a bilayer of GaSe-type GaInS2 (S-In-Ga-S from the bottom) on GaSe sliding from AbbA BccB to AbbA CaaC stacking (sites lettered from the bottom, anions in capitals, strained to a common lattice) was studied in r2SCAN+rVV10 (remark: not checked against measurements; the shear stress is rough), where its peak interlayer shear stress (out of AbbA CaaC stacking) equals 291 MPa.
untwisted (0°) bilayer GaSe under in-plane interlayer translation from AbbA BccB to AbbA CaaC (under a vertical pressure of 1 GPa, sites lettered from the bottom, anions in capitals) was studied in r2SCAN+rVV10 (remark: not checked against measurements; the shear stress is rough), where its peak shear stress between the layers equals 429 MPa.
a MoSSe homobilayer with atomic sequence S-Mo-Se-Se-Mo-S from the bottom, on the sliding pathway from AbA BcB to AbA CaC (under a vertical pressure of 1 GPa, sites lettered from the bottom, anions in capitals) was studied in r2SCAN+rVV10 (remark: not checked against measurements), where its peak shear stress between the layers equals 560 MPa, its 2D elastic stiffness c11 (single layer) equals 132.2 N/m and its 2D elastic stiffness c12 (single layer) equals 31.5 N/m.
a bilayer of GaSe-type Ga2SSe (S-Ga-Ga-Se from the bottom) on GaSe sliding from AbbA BccB to AbbA CaaC stacking (sites lettered from the bottom, anions in capitals, strained to a common lattice) was studied in r2SCAN+rVV10 (remark: not checked against measurements; the shear stress is rough), where its peak interlayer shear stress (out of AbbA BccB stacking) equals 295 MPa.